GGA-PBEsol predicts that the (010) surface of Ta2O5 (space group Pmmn) (19.5 Å film) has an ionization energy of 5.63 eV.
In the lab, Bi2Te3 (R-3m) shows an ionisation energy of 5.3 eV (photoemission threshold). vdW-DF-C09 gives a nanosheet of rhombohedral bismuth telluride (space group R-3m) (2 layers) an ionization energy of 5.01 eV.
GGA-PBEsol predicts that the pyrite-type palladium diselenide (111) surface (3.6 Å film) has an ionization energy of 5.34 eV.
HSE06@PBE gives the (11-20) surface of GaAl2P3 (space group P3m1) (7.7 Å film) an ionization energy of 6.11 eV.
r2SCAN+D3(BJ)-ATM predicts that a sheet of Pt3Se4S2 (space group R3) (2 layers) (remark: doubtful) has an ionization energy of 5.18 eV.
Experiment gives SnO (P4/nmm) an ionisation energy of 4.65 eV (film, p-type, measured in air, photoelectron spectroscopy in air). DFT-LDA gives a nanosheet of alpha-tin monoxide (space group P4/nmm) (4 layers) an ionization energy of 4.53 eV.
GGA-PBE gives the (001) surface of ZnBi2O6 (space group P42/mnm) (19.9 Å film) an ionization energy of 6.74 eV.
DFT-LDA gives a film, in (11-20) orientation, of As1 Ga2 N1 (about 7 Å thick (on the ordered crystal's own axes), with P for the outermost As) an ionization energy of 5.31 eV.